Calculated properties

| compound | symmetry | case | method | remark | result |
|---|---|---|---|---|---|
| KLiNb2Se6 | R3 | - | AK13 | - | mh* (harmonic average over directions) 0.606 m_e |
| Al5Ga3Sb4As4 | Cm, #8 | - | DFT-PBEsol | - | ΘD (elastic) 289.2 K |
| ordered Mo0.75W0.25Te2 | Imm2, #44 | -0.75% isotropic strain within the (010) plane | r2SCANh | - | calculated Eg 1.3 eV |
| Cs4Ca4AsPSb2 | Aem2, #39 | - | B3LYP | doubtful: it includes the strain energy of another functional's geometry | configurational energy (I4mm ordering taken as zero) -8.292 meV atom⁻¹ |
| CrIr2Ni9 | P4/mmm, #123 | - | OFR2 | - | D(E) averaged from about 0.4 eV below to about 0.4 eV above EF 1.641 states/eV per atom; degree of spin polarisation around EF 13.46 %; largest single-site spin moment (m_max) 2.631 μ_B |
| CdZn4S2Se3 | R3m, #160 | +2.4% isotropic strain within the (0001) plane | M05 | - | calculated Eg 3.1 eV |
| Zr2CrMnCo2 | Cmcm, #63 | - | DFT-PBEsol | doubtful | D(E) averaged from about 0.4 eV below to about 0.4 eV above EF 1.200 states/eV per atom; degree of spin polarisation around EF -6.40 %; largest single-site spin moment (m_max) 1.525 μ_B |
| Mg2Hg2Se3S | Pm, #6 | - | DFT-PBEsol | doubtful | mh* (harmonic average over directions) 0.572 m_e |
| Ru3Ga | Pm-3m | on the lattice of Fe3Ga | DFT-HSE06 | - | D(E) averaged from about 0.2 eV below to about 0.2 eV above EF 0.589 states/eV per atom; Fermi-surface average of vF 6.468 10⁵ m/s |
| Mo3Se2S2 | C2/m, #12 | - | DFT-r2SCAN | - | lattice parameter a 13.51 Å; lattice constant b 3.276 Å; c 6.224 Å; calculated density 6.846 g cm⁻³; mean nearest-neighbour distance 2.425 Å; angle β between the conventional lattice vectors a and c 116.2 ° |
| Ti4Al3 | P6/mmm, #191 | -1% [11-20] uniaxial strain | SevenNet-0 (machine-learned potential) | - | E_strain 0.504 meV atom⁻¹; uniaxial stress σ (positive in tension) -0.971 GPa |
| Nb2V3Mo2 | R-3m, #166 | - | DFT-r2SCAN | - | calculated density 8.255 g cm⁻³; mean nearest-neighbour distance 2.597 Å; lattice parameter a 4.464 Å; c 18.55 Å; Nb-site bond length averaged over the 14 nearest neighbours 2.892 Å |